DFT results

We ran DFT (r2SCAN) on Ba2Au3Bi (Fmmm, orthorhombic) and found that its interband ε2 (0.5 eV) is 14, its interband ε2 (0.75 eV) is 26, its interband ε2 (1 eV) is 16, its interband ε2 (1.25 eV) is 19, its interband ε2 (1.5 eV) is 16 and its interband ε2 (2 eV) is 10.
We ran r2SCAN+rVV10 on K2PbGeCl6 (R3, rhombohedral) and found that its energy above hull is 61 meV/atom, its cohesive energy is 3.30 eV/atom, its density is 3.14 g/cm³ and its formation energy with spin-orbit coupling is -1.587 eV/atom.